At the r2SCAN level, TaW3 in #8 shows a B0 of 290 GPa.

According to r2SCAN+rVV10, CsDyZnSe3 in Cmcm has a B0 of 30 GPa.